When Br_O (next to 1 V) in cubic zirconium vanadate [Pa-3, cubic] (1 in every 28 substituted) is calculated with r²SCAN+D3(BJ)-ATM (remark: doubtful: it includes the strain energy of another functional's geometry), the substitutional energy is 2.5 eV.
When Sn_Al (next to 10 Al and 3 Co) in Co2Al5 [P63/mmc, hexagonal] (1 in every 20 substituted) is calculated with PET-OMat-S (machine-learned potential), the substitutional energy is 1.1 eV.
When K_Ba in Ba2TiRuO6 [Cmmm, orthorhombic] (1 in every 6 substituted) is calculated with HSE06 (remark: doubtful: it includes the strain energy of another functional's geometry), the substitutional energy is 3.2 eV.
When O_N in Ca2IrInN [P4/mmm, tetragonal] (1 in every 6 substituted) is calculated with r²SCAN, the substitutional energy is -1.9 eV.
We ran r²SCAN+rVV10 on F substituting for O (site 1 of 3) in CaHfGeO5 [C2/c] (1 in 20) and found that its substitutional energy is 1.2 eV.
When Br substituting for N in zinc-blende GaN [F-43m] (1 in 16) is calculated with PBEsol, the substitutional energy is 5.0 eV.
When Ga_Al (site 2 of 3) in In2Al3P5 [Cm, monoclinic] (1 in every 9 substituted) is calculated with LDA (remark: doubtful: it includes the strain energy of another functional's geometry), the substitutional energy is 0.4 eV.
We ran r²SCAN on N_C in Mg2Sc6C [Fm-3m, cubic] (1 in every 4 substituted) and found that its substitutional energy is -2.1 eV.
When Zn_Cd (next to 3 S and 3 Se) in PbCd4S3Se2 [C2/m, monoclinic] (1 in every 12 substituted) is calculated with AM05 (remark: doubtful: it includes the strain energy of another functional's geometry), the substitutional energy is 0.2 eV.
We ran r²SCAN on Pt_Fe in ScFeCo2Sb2 [Pmn21, orthorhombic] (1 in every 4 substituted) and found that its substitutional energy is -0.1 eV.
We ran HSE06 on N_O in caesium trifluoromethoxide (CsCOF3) [P21/c, monoclinic] (1 in every 4 substituted) and found that its substitutional energy is 5.3 eV.
When Ni_Pt in VWRhPt [Pmmm, orthorhombic] (1 in every 8 substituted) is calculated with PBEsol, the substitutional energy is 0.9 eV.